Calculated properties

DFT (PBEsol) gives NiAgIn4 (space group #97) a unit-cell edge length a of 6.657 angstrom, a cell parameter along the c axis of 5.358 angstrom, a density of 8.754 g/cm3, an average nearest-neighbour interatomic distance of 2.784 angstrom and a smallest interatomic separation of 2.679 angstrom. DFT (PBEsol) gives MgSnZn2O4 (space group #1) a unit-cell edge length a of 3.279 angstrom, a lattice constant b of 5.746 angstrom, a cell parameter along the c axis of 5.905 angstrom, a density of 5.354 g/cm3, an average nearest-neighbour interatomic distance of 1.992 angstrom and an average distance d_avg from Sn to the 4 nearest atoms of 2.286 angstrom. rVV10 predicts that Mg substituting for Sc in ScVBr6 (space group P-31m) (1 in 6) has a unit-cell edge length a of 6.503 angstrom, a cell parameter along the c axis of 6.380 angstrom, a mean dopant-site bond length (CN = 6) of 2.674 angstrom and a volume change per atom of -0.464 %. DFT (PBEsol) gives C substituting for N in w-BN (space group P63mc) (12.5% C) a unit-cell edge length a of 2.551 angstrom, a cell parameter along the c axis of 4.249 angstrom, a mean dopant-site bond length (CN = 4) of 1.591 angstrom and a volume change per atom of 1.745 %.